formula & space group & case & theory & remark & result \\
\hline
(10$\bar{1}$1) Ca$_{3}$Pt$_{2}$ surface & R$\bar{3}$, No. 148 & - & r²SCAN & - & work function 2.91 eV \\
ordered Ga$_{0.875}$Al$_{0.125}$P & F$\bar{4}$3m, No. 216 & - & r²SCAN & - & net moment 0.00 μB/atom \\
BaSn3O4 & P-62c & (10-12) surface & the study of adsorption in HSE06+D4 (starting from r2SCAN+rVV10's structures) & - & adsorption energy of H by HSE06+D4 -0.12 eV \\
LiV4O10 & P1 & - & r2SCAN+U & - & energy of formation -2.33 eV/atom \\
Rb$_{3}$(O$_{2}$)$_{2}$F & Immm, No. 71 & - & r²SCAN & - & density 3.40 g/cm³; energy above competing phases 29 meV/atom; cohesive energy 3.20 eV/atom \\
(10$\bar{2}$) Na$_{2}$Zn$_{2}$S$_{3}$ surface & P2$_{1}$/c, No. 14 & - & r2SCAN+rVV10 & - & surface energy 0.41 J/m2 \\
Pu3Co & Cmcm & - & r²SCAN & - & net moment 0.00 μB/atom \\
(110) Cu$_{2}$AlBS$_{4}$ surface & I$\bar{4}$, No. 82 & - & r²SCAN & - & surface energy 1.13 J/m2 \\
(100) ScPtAl surface & Pnma, No. 62 & - & r²SCAN & - & work function 3.01 eV \\
RbAgZrS$_{3}$ & Cmcm, No. 63 & - & the study of doping limits (r2SCAN, against HSE06's band edges) & - & p-type doping limit above the valence-band top 0.33 eV \\
orthorhombic calcium titanium oxide & - & put: acceptor, on: cation, density: 19, kelvin: 700, level: hse06-edges, depth: 0.05 & py-sc-fermi, on r2SCAN's energies with HSE06's band edges & with a chosen level of 0.05 eV & log10 of the free holes per cm³ at 700 K 13.1; Fermi level at 700 K, above the valence-band top 1.15 eV \\
Dy2Zr2O7 & Fd-3m & - & r²SCAN & - & bulk modulus 181 GPa \\